Simulation summary

At the r2SCAN+rVV10 level, a Cl atom (in C2H6ClSi; bonded to Si, and to Cu of the surface) of reacted SiMe2Cl2 (split into C2H6ClSi (on Cu) and Cl (on Cu)) on clean Cu(111) surface (coverage 1.14 per nm²) (remark: other products may be lower) shows a length of the Cl–Si bond of 2.18 Å, an adsorbate–surface Cl–Cu bond length of 2.54 Å and a height relative to the topmost heavy atom of the surface before adsorption of 2.6 Å.

At the r2SCAN+rVV10 level, a Cl atom (bonded to Si of the surface) of reacted BCl3 (split into BCl2 (on Ni and Si) and Cl (on Si)) on clean NiSi(010) (Pnma setting, b the shortest axis) (coverage 0.89 per nm²) (remark: the thin slab distorts; the surface is metastable, as it has a lower form; other products may be lower) shows an adsorbate–surface Cl–Si bond length of 2.10 Å and a height relative to the topmost heavy atom of the surface before adsorption of 1.9 Å.

At the r2SCAN+rVV10 level, a Cl atom (bonded to Si; accepting an H bond from N) of intact adsorbed SiH2Cl2 on a-Si₃N₄ with 4.3 NH₂/nm² and 4.3 NH/nm² (coverage 0.86 per nm²) (remark: one small patch, and a learned potential made the glass; the surface is metastable, as it has a lower form) shows a length of the Cl–Si bond of 2.22 Å, a H-to-acceptor distance in the hydrogen bond received from nitrogen of 2.46 Å and a height relative to the topmost heavy atom of the surface before adsorption of 1.1 Å.

According to PBEsol at r2SCAN's lattice, the Te–Cl complex (Te_Si–Clᵢ) in Si-I (charge +1, C1 but nearly Cs symmetry) (remark: may depend on the cell's size and k-points) has a Cl–Si bond length at the defect of 2.102 Å.

According to r2SCAN+rVV10, a Cl atom (in Cl3Si; bonded to Si, and to Al of the surface) of reacted SiCl4 (split into Cl3Si (on Al and Ni) and Cl (on Al and Ni)) on bare NiAl(110) surface (coverage 1.08 per nm²) (remark: other products may be lower) has a length of the Cl–Si bond of 2.17 Å, an adsorbate–surface Cl–Al bond length of 2.61 Å and a height relative to the topmost heavy atom of the surface before adsorption of 2.7 Å.

At the r2SCAN+rVV10 level, a Cl atom (in Cl2HSi; bonded to Si, and to Al of the surface; one of 2 alike) of reacted SiHCl3 (split into Cl2HSi (on Al and O) and Cl (on Al)) on clean (0001) face of Al₂O₃ in the alpha phase (coverage 0.73 per nm²) (remark: other products may be lower) shows a length of the Cl–Si bond of 2.14 Å, an adsorbate–surface Cl–Al bond length of 2.53 Å and a height relative to the topmost heavy atom of the surface before adsorption of 2.5 Å.

At the r2SCAN+rVV10 level, a Cl atom (bonded to Si, and to Zn of the surface) of intact adsorbed SiCl4 on clean a-InGaZnO₄ slab (coverage 0.86 per nm²) (remark: one small patch, and a learned potential made the glass; at best metastable, as a reacted form is lower) shows a length of the Cl–Si bond of 2.28 Å, an adsorbate–surface Cl–Zn bond length of 2.35 Å and a height relative to the topmost heavy atom of the surface before adsorption of 0.7 Å.

According to r2SCAN+rVV10, a Cl atom (bonded to Si, and to Ru of the surface) of intact adsorbed SiCl4 on O-precovered Ru(0001) (0.25 ML, hcp sites, 2×2) (coverage 0.99 per nm²) (remark: at best metastable, as a reacted form is lower) has a length of the Cl–Si bond of 2.07 Å, an adsorbate–surface Cl–Ru bond length of 2.61 Å and a height relative to the topmost heavy atom of the surface before adsorption of 1.4 Å.